Compound, Space group, System, Theory, Remark, Result
a-Al2O3 (7.2 OH/nm²), -, "reaction C4H10O3P* + H2 → BuPO3H2 + H* at a full inhibitor layer of butylphosphonic acid (bound by BuPO3H2 + OH* → PC4H10O3* + H2O; 5.4 per nm²), 1.11 nm² supercell", optB88-vdW//r2SCAN+rVV10, r2SCAN+rVV10 missed its lab check on layers' densities and losses; one patch of a glass that a learned potential made; other bonds change too; the reference surface relaxed to a lower form; the slab has a lower form, "reaction energy from the separated reactants to the separated products 2.76 eV; byproduct desorption energy, E_des 1.21 eV"
diamond-cubic Ge, Fd-3m, interstitial B, G0W0@r2SCAN + r2SCAN relaxation energies, "an unsure finite-size correction; a lower state may be missing; spin-orbit coupling matters here, and is left out; a charge may not be stable; not converged with the cell's size; not checked against measurements", ε(0/-1) − Ev 0.55 eV
a-GaZnO (Ga:Zn = 1:5), -, "Zn atom (neighbours O at 1.99, 2.06, 2.13 and 2.19 Å; H at 1.79 Å; nearest metal Zn at 2.86 Å; 1.79 Å from the defect) at interstitial H (charge 0; as H on metal; nearest metals Zn at 1.7 Å, Zn at 1.8 Å, Zn at 2.4 Å, Zn at 2.7 Å and Zn at 3.4 Å)", HSE06 on r2SCAN geometries, a learned potential made the glass; the structure isn't a minimum in HSE06; this form is never the stable one in HSE06, local s spin magnetization inside the PAW sphere -0.002 electrons; on-site p spin magnetisation within the PAW radius 0.006 electrons; local d spin magnetization in the PAW sphere 0.032 electrons
product complex of the gas-phase ligand exchange CuCl + Al(N(CH3)2)3 → Cu(N(CH3)2) + Al(N(CH3)2)2Cl, -, calculated as a singlet, ωB97X-D3(BJ), -, "S_rel (298 K, 1 bar, separated reactants as zero) -169.7 J/(mol K); Cu–N distance for the extra bond between the two reactants 2.02 Å; Cu-N MBO (additional reactant–reactant bond) 0.53; Σq_Hirshfeld (atoms of reactant 1) 0.14 e"
reaction Ir(acac)(CO)2* → Ir(CH3C(O)CC(CH3)O)(CO)2* + H* on Ir(111) precovered with 7.4 Si per nm², -, "1.61 nm² cell, acac: acetylacetonate", rev-vdW-DF2, this method missed its lab check on clean surfaces' barriers, "ETS − EIS, with the adsorbed reactant as initial state 1.28 eV; transition-state energy referenced to the vapor-phase reactant -0.76 eV; transition-state energy relative to that on the clean surface, both referenced to the gas phase 1.20 eV"
heavily doped SiGe (F-43m) with 1.56% substitution of Ge by B ([B] = 3.7×10²⁰ cm⁻³), -, "ordered alloy, periodic dopants in charge state q = 0, undoped lattice parameters from r2SCAN, w/o SOC", TASK on r2SCAN geometries, not checked against measurements, "dopant scattering strength for holes 0.26 eV from the band edge at scattering vector 0.49 Å⁻¹, as rms matrix element times cell volume 14 eV Å³"
gaseous CHF2CH2, -, "name: 2,2-difluoroethyl radical", CCSD(T)//ωB97X-D3(BJ), not checked against measurements, first vertical ionization energy 10.26 eV; AIE (cation rearranges) 7.61 eV; electron affinity at the fixed neutral geometry 0.74 eV; adiabatic electron affinity (anion is a weakly bound complex of fragments) 1.93 eV; VDE of the anionic complex of weakly interacting fragments 4.34 eV
tetragonal MoSi2, "I4/mmm, no. 139", Cu replacing Mo, PBEsol + defect scattering theory, "not checked against measurements; only the initial slope, as a whole at.% may add far less", "Δρ0,avg/c in the dilute limit 111 μΩ cm per at.%"
gaseous PF2Cl, -, name: chlorodifluorophosphine, B2GP-PLYP-D3(BJ)//ωB97X-D3(BJ), -, first vertical ionization energy 11.32 eV
sellaite (F2Mg), -, Zn replacing Mg, G0W0@r2SCAN + r2SCAN relaxation energies, a charge may not be stable; the host's gap may be too narrow; not converged with the cell's size; not checked against measurements, ε(0/-2) − Ev 11.55 eV
InP, -, "native P interstitial, charge 0, spin 1/2, about Cs symmetry, nucleus: P with 1 P at 2.13 Å and 3 In at 2.52 to 2.62 Å, 2.13 Å from the atom with the most spin", DD-PBE0 on HSE06 geometries, the isotropic part lacks core polarization, ³¹P isotropic hyperfine interaction a_iso 1.85 MHz; ³¹P dipolar HFC A_dip (A∥ = A_iso + 2A_dip) 70.3 MHz
Si, -, "substitutional Os atom, ground-state configuration in each charge state", r²SCAN, -, "elastic dipole P at charge 0, with Pij = P δij (positive for expansion of the host) -1.1 eV"
layered hexagonal (held flat) AlN with Mg on 12.5% of the cation sites and Hf on 12.5% of the cation sites, -, "stress-free, one quasi-random Al36Mg6Hf6N48 cell", r2SCAN+rVV10, not checked against measurements, cell length a 3.379 Å; c lattice parameter 4.253 Å
amorphous InGaZnO4 of low density (5.53 g/cm³), -, "Zn atom (bonded to 4 O at 1.90 to 2.09 Å), defect-free, quenched sample 8", r2SCAN with semicore states, such values missed their lab check; a learned potential made the glass, ⁶⁷Zn quadrupole coupling constant (C_Q) 37.1 MHz
the first intermediate in the aqueous cleavage of the Si-Si bond of Si(OH)3-SiH3 (a cluster model of silicon) by water (helped by NH3), -, "3 further explicit waters, etchant at 1 mol/L, associative path; at this point: adduct", ωB97M-V/SMD//B3LYP-D4, -, Si-Si Wiberg bond order (bond to the leaving group) 0.86; IAO charge on the central Si atom 1.52 e; leaving-silicon IAO charge 0.25 e
"hydroxyl-terminated monoclinic-phase HfO2(001) carrying 7.6 bridging OH groups per nm², after 1.9 OH groups per nm² were each replaced by one Br", -, 1.05 nm² surface cell, rev-vdW-DF2//r2SCAN+rVV10, -, ΔE_vac vs. the unmodified surface (referenced to the potential deep in the slab) 0.47 eV